DFT results

r2SCAN meta-GGA run on nickel-silicon-boron metallic glass (74 at.% Ni, 6 at.% Si and 20 at.% B) (remark: a learned potential made the glass) finished: constant-volume specific heat (harmonic approximation, 500 K) = 0.496 J/g·K, constant-volume specific heat (harmonic approximation, 600 K) = 0.505 J/g·K
r²SCAN+rVV10 run on amorphous Al oxynitride with 43% N (remark: a learned potential made the glass) finished: constant-volume specific heat (harmonic approximation, 100 K) = 0.198 J/g·K, constant-volume specific heat (harmonic approximation, 150 K) = 0.371 J/g·K, constant-volume specific heat (harmonic approximation, 200 K) = 0.530 J/g·K, constant-volume specific heat (harmonic approximation, 250 K) = 0.664 J/g·K, constant-volume specific heat (harmonic approximation, 300 K) = 0.770 J/g·K, constant-volume specific heat (harmonic approximation, 400 K) = 0.918 J/g·K
r²SCAN+rVV10 run on a-Si₂₃.₅Mg₂₀.₈O₃₁.₈N₂₄ (remark: a learned potential made the glass) finished: constant-volume specific heat (harmonic approximation, 500 K) = 1.02 J/g·K, constant-volume specific heat (harmonic approximation, 600 K) = 1.07 J/g·K
r²SCAN+rVV10 run on a-In₂₀.₂Zn₈.₇Sn₇.₁Hf₃.₆O₆₀.₄ (remark: a learned potential made the glass) finished: constant-volume specific heat (harmonic approximation, 500 K) = 0.425 J/g·K, constant-volume specific heat (harmonic approximation, 600 K) = 0.437 J/g·K
r²SCAN+rVV10 run on a-ITZO (Zn:Sn:In = 43:37:20) (remark: a learned potential made the glass) finished: constant-volume specific heat (harmonic approximation, 100 K) = 0.182 J/g·K, constant-volume specific heat (harmonic approximation, 150 K) = 0.264 J/g·K, constant-volume specific heat (harmonic approximation, 200 K) = 0.327 J/g·K, constant-volume specific heat (harmonic approximation, 250 K) = 0.374 J/g·K, constant-volume specific heat (harmonic approximation, 300 K) = 0.407 J/g·K, constant-volume specific heat (harmonic approximation, 400 K) = 0.448 J/g·K
r²SCAN+rVV10 run on a-Hf₂₉.₇Al₅.₆Zr₁.₉O₄₅.₉N₁₇ (remark: a learned potential made the glass) finished: constant-volume specific heat (harmonic approximation, 500 K) = 0.334 J/g·K, constant-volume specific heat (harmonic approximation, 600 K) = 0.346 J/g·K
r²SCAN+rVV10 run on a-Ta₁₀.₁Ti₁₀.₁Bi₅.₅Te₆.₈O₆₇.₄ (remark: a learned potential made the glass) finished: constant-volume specific heat (harmonic approximation, 100 K) = 0.155 J/g·K, constant-volume specific heat (harmonic approximation, 150 K) = 0.225 J/g·K, constant-volume specific heat (harmonic approximation, 200 K) = 0.278 J/g·K, constant-volume specific heat (harmonic approximation, 250 K) = 0.318 J/g·K, constant-volume specific heat (harmonic approximation, 300 K) = 0.348 J/g·K, constant-volume specific heat (harmonic approximation, 400 K) = 0.387 J/g·K
r²SCAN+rVV10 run on a-Al₂₂.₃Zr₁₁.₇Nb₂.₆O₆₃.₄ (remark: a learned potential made the glass) finished: constant-volume specific heat (harmonic approximation, 100 K) = 0.191 J/g·K, constant-volume specific heat (harmonic approximation, 150 K) = 0.321 J/g·K, constant-volume specific heat (harmonic approximation, 200 K) = 0.433 J/g·K, constant-volume specific heat (harmonic approximation, 250 K) = 0.521 J/g·K, constant-volume specific heat (harmonic approximation, 300 K) = 0.588 J/g·K, constant-volume specific heat (harmonic approximation, 400 K) = 0.678 J/g·K
r²SCAN+rVV10 run on amorphous Ta71Ti23Ba6 oxide (remark: a learned potential made the glass) finished: constant-volume specific heat (harmonic approximation, 500 K) = 0.391 J/g·K, constant-volume specific heat (harmonic approximation, 600 K) = 0.406 J/g·K
r²SCAN+rVV10 run on a-Zn₂₇.₅Ge₁₂.₉In₂.₆O₅₇.₁ (remark: a learned potential made the glass) finished: constant-volume specific heat (harmonic approximation, 500 K) = 0.566 J/g·K, constant-volume specific heat (harmonic approximation, 600 K) = 0.584 J/g·K
r²SCAN+rVV10 run on amorphous Hf42Te58 oxide (remark: a learned potential made the glass) finished: constant-volume specific heat (harmonic approximation, 500 K) = 0.371 J/g·K, constant-volume specific heat (harmonic approximation, 600 K) = 0.383 J/g·K
r²SCAN+rVV10 run on amorphous gallium-antimony-tellurium-selenium (17 at.% Ga, 15 at.% Sb, 62 at.% Te and 6 at.% Se) (remark: a learned potential made the glass) finished: constant-volume specific heat (harmonic approximation, 500 K) = 0.217 J/g·K, constant-volume specific heat (harmonic approximation, 600 K) = 0.217 J/g·K
r²SCAN+rVV10 run on amorphous gallium-germanium-tellurium-selenium (17 at.% Ga, 14 at.% Ge, 12 at.% Te and 57 at.% Se) (remark: a learned potential made the glass) finished: constant-volume specific heat (harmonic approximation, 100 K) = 0.210 J/g·K, constant-volume specific heat (harmonic approximation, 150 K) = 0.251 J/g·K, constant-volume specific heat (harmonic approximation, 200 K) = 0.270 J/g·K, constant-volume specific heat (harmonic approximation, 250 K) = 0.281 J/g·K, constant-volume specific heat (harmonic approximation, 300 K) = 0.287 J/g·K, constant-volume specific heat (harmonic approximation, 400 K) = 0.294 J/g·K
r2SCAN meta-GGA run on nickel-gold-boron metallic glass (61 at.% Ni, 22 at.% Au and 17 at.% B) (remark: a learned potential made the glass; the alloy has partly unmixed) finished: constant-volume specific heat (harmonic approximation, 500 K) = 0.294 J/g·K, constant-volume specific heat (harmonic approximation, 600 K) = 0.298 J/g·K
r²SCAN+rVV10 run on a-HZO (Zr:Hf = 58:42) (remark: a learned potential made the glass) finished: constant-volume specific heat (harmonic approximation, 500 K) = 0.419 J/g·K, constant-volume specific heat (harmonic approximation, 600 K) = 0.433 J/g·K
r²SCAN+rVV10 run on amorphous Sb17Se83 (remark: a learned potential made the glass) finished: constant-volume specific heat (harmonic approximation, 100 K) = 0.217 J/g·K, constant-volume specific heat (harmonic approximation, 150 K) = 0.250 J/g·K, constant-volume specific heat (harmonic approximation, 200 K) = 0.265 J/g·K, constant-volume specific heat (harmonic approximation, 250 K) = 0.273 J/g·K, constant-volume specific heat (harmonic approximation, 300 K) = 0.278 J/g·K, constant-volume specific heat (harmonic approximation, 400 K) = 0.283 J/g·K
r²SCAN+rVV10 run on amorphous germanium-silicon-tellurium-selenium (24 at.% Ge, 26 at.% Si, 26 at.% Te and 24 at.% Se) (remark: a learned potential made the glass) finished: constant-volume specific heat (harmonic approximation, 100 K) = 0.202 J/g·K, constant-volume specific heat (harmonic approximation, 150 K) = 0.247 J/g·K, constant-volume specific heat (harmonic approximation, 200 K) = 0.272 J/g·K, constant-volume specific heat (harmonic approximation, 250 K) = 0.288 J/g·K, constant-volume specific heat (harmonic approximation, 300 K) = 0.298 J/g·K, constant-volume specific heat (harmonic approximation, 400 K) = 0.308 J/g·K
r²SCAN+rVV10 run on amorphous germanium-arsenic-tellurium (15 at.% Ge, 16 at.% As and 69 at.% Te) (remark: a learned potential made the glass) finished: constant-volume specific heat (harmonic approximation, 100 K) = 0.179 J/g·K, constant-volume specific heat (harmonic approximation, 150 K) = 0.201 J/g·K, constant-volume specific heat (harmonic approximation, 200 K) = 0.210 J/g·K, constant-volume specific heat (harmonic approximation, 250 K) = 0.215 J/g·K, constant-volume specific heat (harmonic approximation, 300 K) = 0.218 J/g·K, constant-volume specific heat (harmonic approximation, 400 K) = 0.221 J/g·K
r²SCAN+rVV10 run on amorphous P10Se77S13 (remark: a learned potential made the glass) finished: constant-volume specific heat (harmonic approximation, 100 K) = 0.243 J/g·K, constant-volume specific heat (harmonic approximation, 150 K) = 0.290 J/g·K, constant-volume specific heat (harmonic approximation, 200 K) = 0.316 J/g·K, constant-volume specific heat (harmonic approximation, 250 K) = 0.331 J/g·K, constant-volume specific heat (harmonic approximation, 300 K) = 0.341 J/g·K, constant-volume specific heat (harmonic approximation, 400 K) = 0.351 J/g·K
r²SCAN+rVV10 run on a-La₁₆.₉Hf₁₄Si₅.₉O₅₉.₄N₃.₈ (remark: a learned potential made the glass) finished: constant-volume specific heat (harmonic approximation, 100 K) = 0.149 J/g·K, constant-volume specific heat (harmonic approximation, 150 K) = 0.212 J/g·K, constant-volume specific heat (harmonic approximation, 200 K) = 0.259 J/g·K, constant-volume specific heat (harmonic approximation, 250 K) = 0.294 J/g·K, constant-volume specific heat (harmonic approximation, 300 K) = 0.319 J/g·K, constant-volume specific heat (harmonic approximation, 400 K) = 0.352 J/g·K
r²SCAN+rVV10 run on a-ZTO (Sn:Zn = 63:37) (remark: a learned potential made the glass) finished: constant-volume specific heat (harmonic approximation, 500 K) = 0.471 J/g·K, constant-volume specific heat (harmonic approximation, 600 K) = 0.486 J/g·K
r²SCAN+rVV10 run on a-Zn₂₂.₃In₁₂.₄Si₈.₁O₅₇.₂ (remark: a learned potential made the glass) finished: constant-volume specific heat (harmonic approximation, 500 K) = 0.549 J/g·K, constant-volume specific heat (harmonic approximation, 600 K) = 0.568 J/g·K
r²SCAN+rVV10 run on amorphous arsenic-tellurium-selenium (22 at.% As, 17 at.% Te and 61 at.% Se) (remark: a learned potential made the glass) finished: constant-volume specific heat (harmonic approximation, 500 K) = 0.284 J/g·K, constant-volume specific heat (harmonic approximation, 600 K) = 0.286 J/g·K
r²SCAN+rVV10 run on amorphous gallium-antimony-selenium-sulfur (29 at.% Ga, 18 at.% Sb, 29 at.% Se and 24 at.% S) (remark: a learned potential made the glass) finished: constant-volume specific heat (harmonic approximation, 100 K) = 0.219 J/g·K, constant-volume specific heat (harmonic approximation, 150 K) = 0.270 J/g·K, constant-volume specific heat (harmonic approximation, 200 K) = 0.296 J/g·K, constant-volume specific heat (harmonic approximation, 250 K) = 0.311 J/g·K, constant-volume specific heat (harmonic approximation, 300 K) = 0.320 J/g·K, constant-volume specific heat (harmonic approximation, 400 K) = 0.330 J/g·K
r²SCAN+rVV10 run on amorphous arsenic-antimony-tellurium-selenium (12 at.% As, 19 at.% Sb, 38 at.% Te and 31 at.% Se) (remark: a learned potential made the glass) finished: constant-volume specific heat (harmonic approximation, 500 K) = 0.235 J/g·K, constant-volume specific heat (harmonic approximation, 600 K) = 0.235 J/g·K
r²SCAN+rVV10 run on a-(Ti₀.₈Zr₀.₂)O₂ (remark: a learned potential made the glass) finished: constant-volume specific heat (harmonic approximation, 500 K) = 0.743 J/g·K, constant-volume specific heat (harmonic approximation, 600 K) = 0.771 J/g·K
r²SCAN+rVV10 run on amorphous La61Hf34Ta5 oxide (remark: a learned potential made the glass) finished: constant-volume specific heat (harmonic approximation, 100 K) = 0.147 J/g·K, constant-volume specific heat (harmonic approximation, 150 K) = 0.208 J/g·K, constant-volume specific heat (harmonic approximation, 200 K) = 0.252 J/g·K, constant-volume specific heat (harmonic approximation, 250 K) = 0.283 J/g·K, constant-volume specific heat (harmonic approximation, 300 K) = 0.304 J/g·K, constant-volume specific heat (harmonic approximation, 400 K) = 0.330 J/g·K
r²SCAN+rVV10 run on a-Sn₂₀.₉In₈.₁Zn₄Ga₃.₇O₆₃.₄ (remark: a learned potential made the glass) finished: constant-volume specific heat (harmonic approximation, 100 K) = 0.165 J/g·K, constant-volume specific heat (harmonic approximation, 150 K) = 0.244 J/g·K, constant-volume specific heat (harmonic approximation, 200 K) = 0.306 J/g·K, constant-volume specific heat (harmonic approximation, 250 K) = 0.353 J/g·K, constant-volume specific heat (harmonic approximation, 300 K) = 0.386 J/g·K, constant-volume specific heat (harmonic approximation, 400 K) = 0.429 J/g·K
r²SCAN+rVV10 run on amorphous Ge36Sb31Te33 (remark: a learned potential made the glass) finished: constant-volume specific heat (harmonic approximation, 100 K) = 0.183 J/g·K, constant-volume specific heat (harmonic approximation, 150 K) = 0.208 J/g·K, constant-volume specific heat (harmonic approximation, 200 K) = 0.219 J/g·K, constant-volume specific heat (harmonic approximation, 250 K) = 0.225 J/g·K, constant-volume specific heat (harmonic approximation, 300 K) = 0.228 J/g·K, constant-volume specific heat (harmonic approximation, 400 K) = 0.231 J/g·K
r²SCAN+rVV10 run on amorphous silicon-tellurium-selenium (12 at.% Si, 80 at.% Te and 8 at.% Se) (remark: a learned potential made the glass) finished: constant-volume specific heat (harmonic approximation, 100 K) = 0.173 J/g·K, constant-volume specific heat (harmonic approximation, 150 K) = 0.193 J/g·K, constant-volume specific heat (harmonic approximation, 200 K) = 0.204 J/g·K, constant-volume specific heat (harmonic approximation, 250 K) = 0.210 J/g·K, constant-volume specific heat (harmonic approximation, 300 K) = 0.213 J/g·K, constant-volume specific heat (harmonic approximation, 400 K) = 0.217 J/g·K
r²SCAN+rVV10 run on a-IGZO (Zn:In:Ga = 65:30:5) (remark: a learned potential made the glass) finished: constant-volume specific heat (harmonic approximation, 500 K) = 0.501 J/g·K, constant-volume specific heat (harmonic approximation, 600 K) = 0.514 J/g·K
r²SCAN+rVV10 run on amorphous germanium-arsenic-sulfur (31 at.% Ge, 37 at.% As and 32 at.% S) (remark: a learned potential made the glass) finished: constant-volume specific heat (harmonic approximation, 500 K) = 0.400 J/g·K, constant-volume specific heat (harmonic approximation, 600 K) = 0.403 J/g·K